Crystal	Case	Method	Bader charge of the reacting W atom at the transition state [e]	Bader charge of the reacting O atom at the transition state [e]	Bader charge of the reacting Mo atom at the transition state [e]	Bader charge of the reacting F atom at the transition state [e]
bare W(110) slab	reaction [C2H3O2]* + MoF6 → F* + [C2H3O2]MoF5* at a full inhibitor layer of acetic acid (bound by AcOH → C2H3O2* + ½ H2; 7.4 per nm²), in-plane cell area 1.48 nm²	r2SCAN+rVV10	0.16	-1.22	2.93	-0.69